Simulation summary

ordered GaTe$_{0.5}$Se$_{0.25}$S$_{0.25}$ in P3m1 was studied in HSE06@PBE, where its calculated E$_{g}$ (direct) equals 0.524 eV. Within GGA-PBEsol, rock-salt terbium mononitride (under uniaxial strain of +1.6% in the [111] direction) (remark: doubtful) is found to have a D(E) averaged from about 0.2 eV below to about 0.2 eV above E$_{F}$ of 2.013 states/eV per atom and a spin polarisation near the Fermi level of -96.39 %.